Sc3Zr2 in C2/c by r2SCAN => elastic constant C$_{44}$ 39.5 GPa, elastic constant C$_{55}$ 37.7 GPa, elastic constant C$_{66}$ 37.1 GPa, elastic constant C$_{15}$ -4.2 GPa, elastic constant C$_{25}$ 1.7 GPa, elastic constant C$_{35}$ 3.7 GPa
orthorhombic strontium magnesium manganese oxide (Sr$_{3}$MgMn$_{2}$O$_{7}$) in Pmm2 by r2SCAN+U => elastic constant C$_{44}$ 74.2 GPa, elastic constant C$_{55}$ 27.9 GPa, elastic constant C$_{66}$ 89.3 GPa
YPt4Ga6 in P-6m2 by r2SCAN => elastic constant C$_{11}$ 185 GPa, elastic constant C$_{12}$ 124 GPa, elastic constant C$_{13}$ 131 GPa, elastic constant C$_{33}$ 183 GPa, elastic constant C$_{44}$ 51.2 GPa
YPt2Ag in P4/mmm by r2SCAN => elastic constant C$_{11}$ 204 GPa, elastic constant C$_{12}$ 113 GPa, elastic constant C$_{13}$ 118 GPa, elastic constant C$_{33}$ 236 GPa, elastic constant C$_{44}$ 64.0 GPa, elastic constant C$_{66}$ 68.4 GPa
monoclinic lanthanum gallium oxide (La$_{3}$GaO) in C2/m by r2SCAN+rVV10 => elastic constant C$_{11}$ 49.3 GPa, elastic constant C$_{12}$ 30.4 GPa, elastic constant C$_{13}$ 21.1 GPa, elastic constant C$_{22}$ 88.4 GPa, elastic constant C$_{23}$ 24.7 GPa, elastic constant C$_{33}$ 64.8 GPa
tetragonal barium strontium zinc nitride (BaSrZnN$_{2}$) in I4mm by r2SCAN => elastic constant C$_{11}$ 103 GPa, elastic constant C$_{12}$ 29.9 GPa, elastic constant C$_{13}$ 43.4 GPa, elastic constant C$_{33}$ 147 GPa, elastic constant C$_{44}$ 17.9 GPa, elastic constant C$_{66}$ 41.3 GPa
rhombohedral yttrium zirconium sulfide (Y$_{3}$ZrS$_{6}$) in R-3 by r2SCAN => elastic constant C$_{11}$ 107 GPa, elastic constant C$_{12}$ 51.6 GPa, elastic constant C$_{13}$ 58.2 GPa, elastic constant C$_{33}$ 88.8 GPa, elastic constant C$_{44}$ 24.9 GPa, elastic constant C$_{14}$ -2.4 GPa
K3WO(SH)S3 in Pmn21 by r2SCAN+rVV10 => elastic constant C$_{44}$ 10.7 GPa, elastic constant C$_{55}$ 13.5 GPa, elastic constant C$_{66}$ 11.6 GPa
orthorhombic MnSc$_{2}$TeO$_{8}$ in Cmmm by r2SCAN+U => elastic constant C$_{44}$ 73.2 GPa, elastic constant C$_{55}$ 149 GPa, elastic constant C$_{66}$ 38.1 GPa
monoclinic BaC$_{2}$S$_{2}$O$_{6}$F$_{6}$ in C2/c by r2SCAN+rVV10 => elastic constant C$_{44}$ 12.1 GPa, elastic constant C$_{55}$ 7.8 GPa, elastic constant C$_{66}$ 6.9 GPa, elastic constant C$_{15}$ -3.3 GPa, elastic constant C$_{25}$ -1.2 GPa, elastic constant C$_{35}$ -7.1 GPa
monoclinic LaTi(PO$_{4}$)$_{2}$ in C2 by r2SCAN+U => elastic constant C$_{44}$ 78.5 GPa, elastic constant C$_{55}$ 47.6 GPa, elastic constant C$_{66}$ 40.4 GPa, elastic constant C$_{15}$ -12.5 GPa, elastic constant C$_{25}$ -11.5 GPa, elastic constant C$_{35}$ 0.5 GPa
tetragonal TlSb$_{4}$F$_{13}$ in I-4 by r2SCAN => elastic constant C$_{16}$ 4.8 GPa
monoclinic Y$_{4}$As$_{2}$PSe in P2/m by r2SCAN => elastic constant C$_{46}$ 19.1 GPa
cubic Ta-Ni compound TaNi$_{5}$ in F-43m by r2SCAN => elastic constant C$_{11}$ 386 GPa, elastic constant C$_{12}$ 173 GPa, elastic constant C$_{44}$ 125 GPa
cubic Zr-Co-Ni-Zn compound ZrCoNiZn in F-43m by r2SCAN => elastic constant C$_{11}$ 212 GPa, elastic constant C$_{12}$ 121 GPa, elastic constant C$_{44}$ 79.9 GPa
cubic Ag$_{7}$PS$_{6}$ in P2$_{1}$3 by r2SCAN => elastic constant C$_{11}$ 65.0 GPa, elastic constant C$_{12}$ 41.1 GPa, elastic constant C$_{44}$ 15.5 GPa